Pb4As (No. 139) ([100]–[001] shear strain: +3%) was studied in DFT-PBE, where its avg. NN distance rNN equals 3.243 angstrom, its minimum distance from Pb to its nearest neighbors equals 3.122 angstrom and its maximum first-shell Pb–neighbour separation r_max equals 3.762 angstrom.
Within DFT-PBEsol, GaInAlN3 (No. 99) (keeping the ScInAlN3 lattice) is found to have an avg. NN distance rNN of 2.071 angstrom and a ⟨dNN⟩ (Ga site, 6-fold coordination) of 2.201 angstrom.
FeCoNi (No. 44) (+3% biaxial strain in (001), no Poisson relaxation) was studied in DFT-PBE, where its avg. NN distance rNN equals 2.514 angstrom, its minimum distance from Fe to its nearest neighbors equals 2.512 angstrom and its maximum first-shell Fe–neighbour separation r_max equals 2.578 angstrom.
YScGaN3 (Pmmm) (on the lattice of YScAlN3) was studied in DFT-PBE, where its avg. NN distance rNN equals 2.216 angstrom and its ⟨dNN⟩ (Ga site, 6-fold coordination) equals 2.239 angstrom.
A two-dimensional crystal of Hf2S2SeTe was studied in DFT-PBE, where its avg. NN distance rNN equals 2.631 angstrom, its thickness between the outermost atoms equals 3.270 angstrom, its length of lattice vector a equals 3.761 angstrom, its b equals 6.509 angstrom and its ⟨dNN⟩ (Hf site, 6-fold coordination) equals 2.676 angstrom.
Zn5STe4 (No. 139) was studied in DFT-PBE, where its avg. NN distance rNN equals 2.660 angstrom, its length of lattice vector a equals 3.910 angstrom and its ⟨dNN⟩ (Zn site, 6-fold coordination) equals 2.882 angstrom.
ZnSnS3 (No. 148) (keeping the CdSnS3 lattice) was studied in PBE+D3(BJ), where its avg. NN distance rNN equals 2.373 angstrom and its ⟨dNN⟩ (Zn site, 3-fold coordination) equals 2.316 angstrom.
Within DFT-PBEsol, Pb2TeS (No. 123) (keeping the In2TeS lattice) is found to have an avg. NN distance rNN of 2.945 angstrom and a ⟨dNN⟩ (Pb site, 6-fold coordination) of 2.954 angstrom.
Within DFT-PBEsol, SiGe (No. 156) (uniaxially strained by +3.6% along [11-20], zero transverse strain) is found to have an avg. NN distance rNN of 2.400 angstrom, a minimum distance from Ge to its nearest neighbors of 2.416 angstrom and a maximum first-shell Ge–neighbour separation r_max of 2.487 angstrom.
Li2VNbO6 (No. 83) (keeping the Li2TaNbO6 lattice) was studied in DFT-PBEsol, where its avg. NN distance rNN equals 2.022 angstrom and its ⟨dNN⟩ (V site, 6-fold coordination) equals 1.913 angstrom.
NiAuIn (No. 194) (keeping the NiCoIn lattice) was studied in DFT-PBE, where its avg. NN distance rNN equals 2.534 angstrom and its ⟨dNN⟩ (Au site, 11-fold coordination) equals 2.693 angstrom.
AuIn4 (No. 68) ([001]–[010] shear strain: +1.5%) was studied in DFT-r2SCAN, where its avg. NN distance rNN equals 2.859 angstrom, its minimum distance from Au to its nearest neighbors equals 2.859 angstrom and its maximum first-shell Au–neighbour separation r_max equals 2.861 angstrom.
AgVS3 (No. 161) (keeping the AgNbS3 lattice) was studied in DFT-PBEsol, where its avg. NN distance rNN equals 2.268 angstrom and its ⟨dNN⟩ (V site, 6-fold coordination) equals 2.464 angstrom.
ScTaO4 (No. 115) (keeping the YTaO4 lattice) was studied in DFT-PBE, where its avg. NN distance rNN equals 2.040 angstrom and its ⟨dNN⟩ (Sc site, 4-fold coordination) equals 2.087 angstrom.
HfZrAs2P2 (No. 6) (uniaxially strained by +2.4% along [100], zero transverse strain) was studied in DFT-PBE, where its avg. NN distance rNN equals 2.666 angstrom, its minimum distance from As to its nearest neighbors equals 2.573 angstrom and its maximum first-shell As–neighbour separation r_max equals 2.993 angstrom.
Within DFT-PBEsol, ZrHf3Si4 (No. 25) (keeping the ZrTi3Si4 lattice) is found to have an avg. NN distance rNN of 2.646 angstrom and a mean first-shell distance at the Hf site of 2.772 angstrom.
NaBiTe2 (No. 141) ([110]–[001] shear strain: +4.5%) was studied in DFT-r2SCAN (remark: doubtful: the cells may differ in a second way, such as a distortion that only some of them made, so their differences needn't come from the stated change), where its avg. NN distance rNN equals 3.013 angstrom, its minimum distance from Na to its nearest neighbors equals 3.148 angstrom and its maximum first-shell Na–neighbour separation r_max equals 3.378 angstrom.
Within DFT-PBEsol, InAl3O6 (No. 146) (keeping the GaAl3O6 lattice) is found to have an avg. NN distance rNN of 1.857 angstrom and a ⟨dNN⟩ (In site, 6-fold coordination) of 2.134 angstrom.
Within DFT-PBEsol, monoclinic GaAlO3 (No. 12) (-3% biaxial strain in (001), no Poisson relaxation) is found to have an avg. NN distance rNN of 1.785 angstrom, a minimum distance from O to its nearest neighbors of 1.745 angstrom and a maximum first-shell O–neighbour separation r_max of 2.013 angstrom.
Al3B3N5As (No. 156) (keeping the Al3B3N5P lattice) was studied in rev-vdW-DF2 (remark: doubtful: the cells may differ in a second way, such as a distortion that only some of them made, so their differences needn't come from the stated change), where its avg. NN distance rNN equals 1.765 angstrom and its ⟨dNN⟩ (As site, 3-fold coordination) equals 2.152 angstrom.
Within r²SCAN+D3(BJ), MgSn5O6 (No. 99) (+1.5% biaxial strain in (001), no Poisson relaxation) is found to have an avg. NN distance rNN of 2.171 angstrom, a minimum distance from Mg to its nearest neighbors of 1.980 angstrom and a maximum first-shell Mg–neighbour separation r_max of 1.980 angstrom.
TaMo2ReS8 (No. 25) (-1.5% biaxial strain in (010), no Poisson relaxation) was studied in r²SCAN+D3(BJ), where its avg. NN distance rNN equals 2.390 angstrom, its minimum distance from S to its nearest neighbors equals 2.383 angstrom and its maximum first-shell S–neighbour separation r_max equals 2.435 angstrom.
Within DFT-PBEsol, HfWZr2Si4 (No. 6) (uniaxially strained by -3% along [010], zero transverse strain) is found to have an avg. NN distance rNN of 2.507 angstrom, a minimum distance from Hf to its nearest neighbors of 2.664 angstrom and a maximum first-shell Hf–neighbour separation r_max of 2.849 angstrom.
Rb4ZrSe4 (No. 215) (keeping the Rb4TiSe4 lattice) was studied in DFT-PBEsol, where its avg. NN distance rNN equals 2.925 angstrom and its ⟨dNN⟩ (Zr site, 4-fold coordination) equals 2.519 angstrom.